First-principles data

cyclo[CCCHCHCHCH] adsorbate on the Si-terminated (112) facet of tetragonal WSi$_{2}$
functional: optB88-vdW//rev-vdW-DF2
remark: the same calculation in rev-vdW-DF2 missed its lab check
formation energy (reference species: CH$_{4}$(g), H$_{2}$(g)): 6.25 eV

AlFI adsorbate on the Al/Ni-terminated NiAl(110) facet
functional: rev-vdW-DF2
remark: this method missed its lab check
formation energy referenced to solid Al and gas-phase HF, HI and H$_{2}$: -3.67 eV

Ta(N(CH3)2)2 adsorbed on Si-terminated TaSi2(10-12)
functional: rev-vdW-DF2
remark: this method missed its lab check
formation energy referenced to solid Ta and gas-phase CH$_{4}$, NH$_{3}$ and H$_{2}$: 1.54 eV

CH$_{3}$CH(CH$_{3}$)NC(CH$_{3}$)O/Cu(111) adsorption system
functional: r2SCAN+rVV10//rev-vdW-DF2
remark: the same calculation in rev-vdW-DF2 missed its lab check
energy of formation from CH$_{4}$(g), H$_{2}$O(g), NH$_{3}$(g) and H$_{2}$(g): 3.97 eV

one F atom replacing one O atom in a-InGaZnO$_{4}$, at an O site originally bonded to Ga at 1.85 Å, Ga at 1.86 Å, Zn at 2.11 Å, Fermi level at the conduction band minimum, against ½F2 and ½O2
functional: HSE06 hybrid DFT
remark: a learned potential made the glass; not checked against measurements; one site in one model
formation energy in charge state +1: -1.08 eV

interstitial O in amorphous In-Ga-Zn oxide (In:Ga:Zn = 2:1:1), at a site where it rests at charge 0 as a peroxide ion, with O bonded to In at 2.19 Å, In at 2.19 Å, and O bonded to Zn at 1.94 Å, Zn at 2.04 Å, Fermi level at the conduction band minimum, against ½O2
functional: DD-PBE0
remark: a learned potential made the glass; not checked against measurements, and a related check on crystals missed; a single hole may be bound too weakly; one site in one model
formation energy in charge state -1: 0.12 eV

interstitial N$_{2}$ molecule in a-GaZnO with Ga:Zn = 1:5, at a site beside a void where it rests at charge 0 as an N2 molecule, with N bonded to no metal, and N bonded to Zn at 2.37 Å, Fermi level at the conduction band minimum, against N2 gas
functional: r2SCAN meta-GGA
remark: a learned potential made the glass; not checked against measurements; without dispersion; one site in one model
formation energy in charge state 0: 1.27 eV

Mo(PF3)2 adsorbed on Si-terminated Mo3Si(110)
functional: r2SCAN+rVV10//rev-vdW-DF2
remark: the same calculation in rev-vdW-DF2 missed its lab check
formation energy referenced to solid Mo and gas-phase HF, PH$_{3}$ and H$_{2}$: -4.99 eV

interstitial hydrogen near the interface between amorphous HfO$_{2}$ and the underlying amorphous In$_{3}$GaZn$_{2}$O$_{8}$, 0.2 Å into the amorphous HfO2 from interface 1, bonded to 1 O at charge +1, bonded to 1 In + 1 Zn at charge -1, Fermi level at the VBM of amorphous In3GaZn2O8, against H2 molecules
functional: r2SCAN meta-GGA
remark: one site in one model; not checked against measurements
defect formation energy in charge state +1: -1.91 eV
defect formation energy in charge state -1: 2.02 eV

CHCHNH$_{2}$* on Si-terminated NiSi$_{2}$(111)
functional: r2SCAN+rVV10//rev-vdW-DF2
remark: the same calculation in rev-vdW-DF2 missed its lab check
E$_{f}$ [CH$_{4}$(g)/NH$_{3}$(g)/H$_{2}$(g) reference]: 2.32 eV

CHCHCC adsorbate on the Al/Rh-terminated RhAl(110) facet
functional: optB88-vdW//rev-vdW-DF2
remark: the same calculation in rev-vdW-DF2 missed its lab check
formation energy (reference species: CH$_{4}$(g), H$_{2}$(g)): 5.93 eV

RuH(PF$_{3}$)$_{4}$ on the Ru/Si-terminated CsCl-type RuSi(110) surface
functional: RPBE//rev-vdW-DF2
remark: the same calculation in rev-vdW-DF2 missed its lab check; some starts fell apart, so it may be short-lived
formation energy referenced to solid Ru and gas-phase HF, PH$_{3}$ and H$_{2}$: -4.73 eV

CCCHCHC(C)CC adsorbed on Ru(10-15)
functional: rev-vdW-DF2
remark: this method missed its lab check
formation energy (reference species: CH$_{4}$(g), H$_{2}$(g)): 8.33 eV

cyclo[C(CH)CHCHCHCH](ads) on Rh(111)
functional: RPBE//rev-vdW-DF2
remark: the same calculation in rev-vdW-DF2 missed its lab check
formation energy (reference species: CH$_{4}$(g), H$_{2}$(g)): 7.48 eV

atomic W adsorbed on W(110)
functional: optB88-vdW//rev-vdW-DF2
remark: the same calculation in rev-vdW-DF2 missed its lab check
E$_{f}$ vs. bulk W: 1.22 eV

CCH$_{2}$CHC/Ir(211) adsorption system
functional: rev-vdW-DF2
remark: this method missed its lab check
formation energy (reference species: CH$_{4}$(g), H$_{2}$(g)): 3.23 eV

Cl at an interstitial site in amorphous In-Ga-Zn oxide (In:Ga:Zn = 5:1:6 at. ratio), at a site where it rests at charge -1 as a chloride ion, with Cl bonded to Zn at 2.44 Å, Zn at 2.49 Å, In at 2.63 Å, In at 2.68 Å, Fermi level at the conduction band minimum, against ½Cl2
functional: HISS
remark: a learned potential made the glass; not checked against measurements; one site in one model
formation energy in charge state -1: -0.23 eV

B2* on Si-terminated C54-TiSi$_{2}$(111)
functional: RPBE//rev-vdW-DF2
remark: the same calculation in rev-vdW-DF2 missed its lab check
formation energy (reference species: BH$_{3}$(g), H$_{2}$(g)): -1.21 eV

one F atom replacing one O atom in amorphous In-Ga-Zn oxide (In:Ga:Zn atomic ratio 2:3:1), at an O site originally bonded to Ga at 1.87 Å, Ga at 2.04 Å, In at 2.26 Å, In at 2.41 Å, Fermi level at the conduction band minimum, against ½F2 and ½O2
functional: DD-PBE0
remark: a learned potential made the glass; not checked against measurements; one site in one model; may include the glass's own relaxation
formation energy in charge state +1: -0.23 eV
formation energy in charge state -1: 0.66 eV

O at an interstitial site in amorphous In-Ga-Zn oxide (In:Ga:Zn = 3:2:1 at. ratio), at a site where it rests at charge 0 as a peroxide ion, with O bonded to In at 2.35 Å, In at 2.38 Å, In at 2.44 Å, and O bonded to In at 2.13 Å, In at 2.17 Å, In at 2.43 Å, Fermi level at the conduction band minimum, against ½O2
functional: DD-PBE0
remark: a learned potential made the glass; not checked against measurements, and a related check on crystals missed; a single hole may be bound too weakly; one site in one model
formation energy in charge state -1: -0.21 eV

one F atom replacing one O atom in amorphous In-Ga-Zn oxide (In:Ga:Zn atomic ratio 3:1:1), at an O site originally bonded to Zn at 1.96 Å, Zn at 2.06 Å, In at 2.08 Å, Zn at 2.14 Å, Fermi level at the conduction band minimum, against ½F2 and ½O2
functional: r2SCAN meta-GGA
remark: a learned potential made the glass; not checked against measurements; one site in one model
formation energy in charge state +1: -1.65 eV

Ta(HN(CH3)2)(N(CH3)2)2N adsorbed on N-terminated ε-TaN(10-11)
functional: r2SCAN+rVV10//rev-vdW-DF2
remark: the same calculation in rev-vdW-DF2 missed its lab check
formation energy referenced to solid Ta and gas-phase CH$_{4}$, NH$_{3}$ and H$_{2}$: 0.70 eV

CCCCHO adsorbed on Mo(110)
functional: RPBE//rev-vdW-DF2
remark: the same calculation in rev-vdW-DF2 missed its lab check
E$_{f}$ [CH$_{4}$(g)/H$_{2}$O(g)/H$_{2}$(g) reference]: 5.08 eV

F at an interstitial site in amorphous In-Ga-Zn oxide (In:Ga:Zn = 1:1:4 at. ratio), at a site where it rests at charge -1 as a fluoride ion, with F bonded to Zn at 2.24 Å, In at 2.28 Å, In at 2.32 Å, In at 2.59 Å, Fermi level at the conduction band minimum, against ½F2
functional: HISS
remark: a learned potential made the glass; not checked against measurements; one site in one model
formation energy in charge state -1: -3.81 eV